First-principles data

At the DFT-r2SCAN level, Pd$_{2}$CuZn intermetallic (C2/m) shows an average of the 12 shortest interatomic distances from the Pd site of 2.696 Å.